We ran SOGGA on the neutral point defect Va$_\text{Bi}$ in LaBiTe [Pnma, #62] (24-atom host supercell) and found that its theoretical HOMO-LUMO gap is 0.000 eV.

We ran r2SCAN+rVV10 on the point defect Nb$_\text{Zr}$ in Zr$_2$Br$_5$Cl [Amm2, #38] (1 of 8 replaced) and found that its theoretical HOMO-LUMO gap is 0.000 eV.

When a neutral As-on-In antisite (site 1 of 5) in In5AlAs4Sb2 [P1] (24-atom cell) is calculated with r2SCAN+SOC, the theoretical HOMO-LUMO gap is 0.000 eV.

When the neutral point defect Va$_\text{B}$ (next to 3 As and 1 Sb) in B$_6$P$_2$AsSb$_3$ [P3m1, #156] (48-atom host supercell) is calculated with HSE06, the theoretical HOMO-LUMO gap is 0.000 eV.

When the point defect Sn$_\text{Bi}$ (6-fold site) in pilsenite (Bi$_4$Te$_3$) (1 of 16 replaced) is calculated with HSE06, the theoretical HOMO-LUMO gap is 0.000 eV.

When the point defect Se$_\text{Sb}$ (site 1 of 4) in In$_3$AlAs$_2$Sb$_2$ [Cm, #8] (1 of 8 replaced) is calculated with PBEsol+D3(BJ), the theoretical HOMO-LUMO gap is 0.000 eV.

When Mo substituting for Al in Al2O3 [Pbcn] (6.25% Mo) is calculated with TM, the theoretical HOMO-LUMO gap is 0.954 eV.

We ran GFN1-xTB (tight binding) on SnGeSi6 [P3m1] and found that its theoretical HOMO-LUMO gap is 0.000 eV.

When the neutral point defect H$_\text{i}$ in Rb$_3$AuI$_2$ [I4/mmm, #139] (30-atom host supercell) is calculated with PBEsol+D3(BJ), the theoretical HOMO-LUMO gap is 0.731 eV.

When the point defect Se$_\text{Te}$ (next to 3 Sb) in BiSb$_3$Te$_3$ [C2/m, #12] (1 of 18 replaced) is calculated with HSE06+D3(BJ), the theoretical HOMO-LUMO gap is 0.152 eV.

We ran HSE12s on the neutral point defect Sb$_\text{Ga}$ (site 2 of 4) in Ga$_4$AlAsSb$_4$ [Cm, #8] (30-atom host supercell) (remark: doubtful: the k-points may have missed a band edge, or a crossing of bands) and found that its theoretical HOMO-LUMO gap is 0.410 eV.

When the point defect In$_\text{Cd}$ (site 4 of 4) in Cd$_2$HgTe$_3$ [P3m1, #156] (1 of 12 replaced) is calculated with PBEsol, the theoretical HOMO-LUMO gap is 0.000 eV.